compound  symmetry  theory  result
C$_{12}$H$_9$FOS$_2$  P2$_1$, monoclinic  r²SCAN+rVV10  C–H nearest-neighbor distance 1.08 angstrom; C–O nearest-neighbor distance 1.24 angstrom; C–F nearest-neighbor distance 1.35 angstrom; shortest C–C bond length 1.36 angstrom; C–S nearest-neighbor distance 1.72 angstrom
Sr$_5$IrAu  C2/c, monoclinic  r2SCAN  Sr–Ir nearest-neighbor distance 2.87 angstrom; Sr–Au nearest-neighbor distance 3.10 angstrom